Calculated properties

compound	space group	method	mean density of states in a window of roughly ±0.4 eV centred on E_F [states/eV per atom]	spin polarization near E_F [%]	maximum local spin moment [μ_B]
tetragonal NaLi2MoO4	P-421m	r2SCAN-L	0.196	69.63	0.670